Simulation summary

SrMg(110) [Pm3̄m] grown on ZnGeAs₂(101) [I4̄2d] by r2SCAN+rVV10 → shortest film–substrate distance 2.72 angstrom, interface dipole barrier -1.37 eV
TiC(100) [Fm3̄m] grown on RuTe₂(100) [Pa3̄] by r2SCAN+rVV10 → shortest film–substrate distance 2.22 angstrom, interface dipole barrier -0.01 eV
ThP(100) [Fm3̄m] grown on Cu₂ZnGeTe₄(001) [I4̄] by r2SCAN+rVV10 → shortest film–substrate distance 2.88 angstrom, interface dipole barrier -2.31 eV
NbN(101̄0) [P6̄m2] grown on LiRhO₂(101̄4) [R3̄m] by r2SCAN+rVV10 → shortest film–substrate distance 1.97 angstrom, interface dipole barrier 1.12 eV
NbPd₃(112) [I4/mmm] grown on GeS(100) [Pnma] by r2SCAN+rVV10 → shortest film–substrate distance 2.41 angstrom, interface dipole barrier 0.85 eV
Im-3m Cr(100) on Pn-3m SiC2N4(100) by r2SCAN+rVV10 → shortest film–substrate distance 1.97 angstrom, interface dipole barrier -2.81 eV
Fd-3m YPt2(110) on Cmcm InBr(010) by r2SCAN+rVV10 → shortest film–substrate distance 2.68 angstrom, interface dipole barrier -0.59 eV
C2/m Ni3Sn4(100) on P6322 CaTa4O11(11-20) by r2SCAN+rVV10 → shortest film–substrate distance 1.84 angstrom
Pnma Ni2Si(100) on C2/c YNbO4(010) by r2SCAN+rVV10 → shortest film–substrate distance 1.88 angstrom, interface dipole barrier 0.42 eV
Zr(0001) [P6₃/mmc] grown on AlAs(110) [F4̄3m] by r2SCAN+rVV10 → shortest film–substrate distance 2.63 angstrom, interface dipole barrier -0.04 eV
LaAlO₃(011̄2) [R3̄c] grown on K₂S₃(010) [Cmc2₁] by r2SCAN+rVV10 → shortest film–substrate distance 2.59 angstrom
Pnnm InS(010) on I-42d CuPN2(100) by r2SCAN+rVV10 → shortest film–substrate distance 2.12 angstrom, interface dipole barrier 1.07 eV
Mo(110) [Im3̄m] grown on SnSe(010) [Cmcm] by r2SCAN+rVV10 → shortest film–substrate distance 2.54 angstrom, interface dipole barrier 0.32 eV
Cmcm YSi(001) on Pnma CaTiO3(010) by r2SCAN+rVV10 → shortest film–substrate distance 2.15 angstrom, interface dipole barrier -0.65 eV
TiW(110) [Fd3̄m] [bcc (110)] grown on AlGaAs₂(112) [P4̄m2] [zincblende (110)] by r2SCAN+rVV10 → shortest film–substrate distance 2.51 angstrom, interface dipole barrier 0.12 eV
NiAl(110) [Pm3̄m] grown on GeS(100) [Pnma] by r2SCAN+rVV10 → shortest film–substrate distance 2.35 angstrom, interface dipole barrier 0.40 eV